Simulation summary

Formula & Space group & System & Theory & Remark & Result \\
\hline
RbBe2(BO3)F2 & R-3c & electrons & r2SCAN with spin–orbit coupling & - & thermoelectric power (TEP) at 600 K with doping of 1e+18 per cubic centimetre -508 uV/K; thermoelectric power (TEP) at 600 K with doping of 1e+19 per cubic centimetre -313 uV/K; thermoelectric power (TEP) at 600 K with doping of 1e+20 per cubic centimetre -138 uV/K \\
MgBeTe$_{2}$ & I$\bar{4}$2d, #122 & - & r2SCAN+rVV10 & - & Mg-projected ⟨ω$_{ph}$⟩ 234 cm-1; Be-projected ⟨ω$_{ph}$⟩ 409 cm-1; Te-projected ⟨ω$_{ph}$⟩ 106 cm-1 \\
CrB-type niobium monoboride & Cmcm, #63 & 300 K & r²SCAN & - & wavenumber below which vibrational modes carry 50% of the heat current 175 cm-1; wavenumber below which vibrational modes carry 90% of the heat current 209 cm-1 \\
LaAgO$_{3}$ & Pbcm, #57 & 600 K & r²SCAN & - & median mean free path Λ of thermal energy carriers 31 nm; median group velocity v$_{g}$ of the heat carriers 2.6 km s⁻¹; median τ$_{ph}$ (heat carriers) 10 ps \\
BiAlTeO6 & P312 & - & r²SCAN & - & largest linear electro-optic coefficient 2.48 pm/V; largest EO figure of merit n³r 22.9 pm/V; maximum n³r/ε with ε along the applied field 1.15 pm/V \\
KBePO4 & Pna21 & electrons & HSE06 with spin–orbit coupling & - & thermoelectric power (TEP) at 900 K with doping of 1e+18 per cubic centimetre -559 uV/K; thermoelectric power (TEP) at 900 K with doping of 1e+19 per cubic centimetre -362 uV/K; thermoelectric power (TEP) at 900 K with doping of 1e+20 per cubic centimetre -176 uV/K \\
MoO2Br2 & Cc & holes & r2SCAN with spin–orbit coupling & The undoped crystal's own electrons and holes change the coefficient by 10 μV/K or more up to 10¹⁸ per cm³ at 900 K, and the second set's often at heavier doping and lower temperature too. Those values hang on the gap, and on giving electrons and holes the same relaxation time. r2SCAN usually makes a gap too narrow. HSE06 gives these bands a gap of 1.98 eV & peak thermoelectric power factor per relaxation time at 300 K for a thermopower magnitude of 100 μV/K or more 12 ×10¹⁰ W/(m K² s) \\
SrSc$_{2}$F$_{8}$ & C2/m, #12 & - & r²SCAN & - & ε$_{s}$ 12 \\
Ga$_{2}$Te$_{3}$ (gallium(III) telluride) & Cc, #9 & 600 K & r2SCAN+rVV10 & - & third-order anharmonic force in classically sampled thermal configurations as a percent of the harmonic force 26; percentage contribution of four-phonon processes to the scattering of heat-carrying phonons 19; off-diagonal contribution to lattice thermal conductivity in percent 7 \\
Gd4Hf3O12 & P-1 & at 300 K & r²SCAN & - & a-axis κ$_{ph}$ within one 100 nm crystallite 4.1 W/m·K; phonon thermal conductivity in the b direction inside one 100 nm grain 4.5 W/m·K; lattice thermal conductivity κ$_{L}$ of an individual 100 nm crystallite along the c axis 3.5 W/m·K \\
CuAl$_{2}$AsSe$_{2}$ & I$\bar{4}$m2, #119 & - & r2SCAN with spin–orbit coupling & The undoped crystal's own electrons and holes change the coefficient by 10 μV/K or more up to 10¹⁸ per cm³ at 900 K, and the second set's often at heavier doping and lower temperature too. Those values hang on the gap, and on giving electrons and holes the same relaxation time. r2SCAN usually makes a gap too narrow. HSE06 gives these bands a gap of 1.77 eV & intrinsic carrier concentration at 600 K 8.1e+14 cm^-3; intrinsic carrier concentration at 900 K 7.4e+16 cm^-3 \\
CsCl-type LaHg & Pm-3m & - & r²SCAN & - & La-projected ⟨ω$_{ph}$⟩ 77 cm-1; Hg-projected ⟨ω$_{ph}$⟩ 49 cm-1 \\